Calculated properties

YTaSe₄ (C2/c, no. 15) was studied in DFT-LDA, where its average volume per atom equals 23.3 Å3/atom.
Within DFT (PBEsol), Al4PAs3 (Cm) (-1.5% biaxial strain in the (001) plane) is found to have a longest As bond length in the first coordination shell of 2.450 Å and a strain along the (001) plane normal of 1.248 %.
GaLuO3 (R3) was studied in r2SCAN meta-GGA, where its m_e* equals 0.35 m0.
Within PET-MAD-S 1.6 (machine-learned potential), ordered Al₀.₂₅Ga₀.₇₅N (Cm, no. 8) (+3% [001]/[010] shear strain) is found to have an energy relative to the unstrained structure of 3.643 meV/atom and a tangential stress of 3.502 GPa.